Computed values

According to SG4, WAu5 (P-62m) (remark: doubtful: it includes the strain energy of another functional's geometry) has a heat of formation of 0.26 eV/atom.

At the DFT (r2SCAN) level, tetragonal Ga2SiSe (I-42d) shows a heat of formation of -0.31 eV/atom.

According to DFT (LDA), monoclinic ReMo3Se4Te4 (Pm) (remark: doubtful: it includes the strain energy of another functional's geometry) has a heat of formation of -0.36 eV/atom.

At the vdW-DF3-opt2 level, rhombohedral SnSi8C (R3m) shows a heat of formation of 0.28 eV/atom.

According to DFT (r2SCAN), tetragonal SnGaIr2Fe4 (P-4m2) has a heat of formation of -0.14 eV/atom.

According to DFT (LDA), rhombohedral TaAlPb2O6 (R-3) (remark: doubtful: it includes the strain energy of another functional's geometry) has a heat of formation of -2.52 eV/atom.

At the DFT (r2SCAN) level, Zr4CoPdP2 (Pm) (remark: doubtful: it includes the strain energy of another functional's geometry) shows a heat of formation of -1.01 eV/atom.

According to SOGGA, orthorhombic Ni5Mo (Cmmm) (remark: doubtful: it includes the strain energy of another functional's geometry) has a heat of formation of -0.06 eV/atom.